Computed values

When outward F diffusion at Mo(100) (1.3 F atoms/nm², from its most stable site up to 2.15 Å deep to that on the surface) is calculated with RPBE on rescaled rev-vdW-DF2 geometries (remark: not checked against measurements), the overall ΔE‡ (no ZPE correction) is 0.25 eV.
When inward diffusion of O at the Co/Si-terminated CoSi(100) surface (the most weakly bound atom of an adsorbed layer of 10.3 O atoms/nm² (8 per cell), with the others left on the surface, from its most stable site on the surface to that up to 2.15 Å deep) is calculated with BEEF-vdW on rescaled rev-vdW-DF2 geometries (remark: not checked against measurements; metastable, as a structure with a displaced host atom lies lower; the highest saddle may be that of a move along the surface; the saddle leads to a state with another adatom moved), the overall ΔE‡ (no ZPE correction) is 1.53 eV.
When the reaction O-H* + Zr(NEtMe)4 → O-Zr(NEtMe)3* + HNEtMe (first ligand exchange) on a-Ta₂O₅ with 4.7 OH/nm² (1.27 nm² cell) is calculated with rev-vdW-DF2//r2SCAN+rVV10 (remark: r2SCAN+rVV10 missed its lab check on barriers; no saddle was found; one patch of a glass that a learned potential made; the path ends above the lowest product, and the step's own rise may be far lower), the overall barrier height, largest energy difference between any state and a later, higher one, counting desorption is 0.96 eV.
We ran r2SCAN+rVV10 on rescaled rev-vdW-DF2 geometries on inward diffusion of O at the Si/Ti-terminated C54-TiSi₂(131) surface (axes a < b < c, the most weakly bound atom of an adsorbed layer of 9.5 O atoms/nm² (7 per cell), with the others left on the surface, from its most stable site on the surface to that up to 2.15 Å deep) (remark: not checked against measurements) and found that its overall ΔE‡ (no ZPE correction) is 1.00 eV.
We ran RPBE on rescaled rev-vdW-DF2 geometries on N out-diffusion at the Si/Ti-terminated Ti₅Si₃(0001) surface (the most weakly bound atom of an adsorbed layer of 4.2 N atoms/nm² (2 per cell), with the others left on the surface, from its most stable site 2.15 to 4.3 Å deep to that up to 2.15 Å deep) (remark: not checked against measurements) and found that its overall ΔE‡ (no ZPE correction) is 3.10 eV.
We ran rev-vdW-DF2//r2SCAN+rVV10 on the reaction O-AlMe2* + H2 → O-AlHMe* + CH4 (co-reactant's ligand exchange; following O-H* + AlMe3 → O-AlMe2* + CH4; the grafted Al is bonded to one O and one OH of the surface) on α-cristobalite SiO₂(101) surface with 4.9 single silanol groups/nm² (1.63 nm² cell) (remark: r2SCAN+rVV10 missed its lab check on barriers; includes a rearrangement after desorption) and found that its largest energy rise from any state to any later state along the reaction coordinate, including product desorption is 1.69 eV.
We ran r2SCAN+rVV10 on rescaled rev-vdW-DF2 geometries on inward diffusion of P at the stepped Ir(211) surface (1.4 P atoms/nm², from its most stable site on the surface to that up to 2.15 Å deep) (remark: not checked against measurements; the saddle leads to a state with a displaced host atom) and found that its overall ΔE‡ (no ZPE correction) is 2.86 eV.
We ran r2SCAN+rVV10 on the reaction O-H* + O-Zr(NMe2)3* → (O)2Zr(NMe2)2* + HNMe2 (later ligand exchange; following O-H* + Zr(NMe2)4 → O-Zr(NMe2)3* + HNMe2; the grafted Zr is bonded to one O and two OH of the surface) on hydroxylated α-Al₂O₃(0001) surface (15.3 bridging OH nm⁻²) (1.37 nm² cell) (remark: this method missed its lab check on barriers; the path ends above the lowest product, and the step's own rise may be far lower) and found that its overall barrier height, largest energy difference between any state and a later, higher one, counting desorption is 0.86 eV.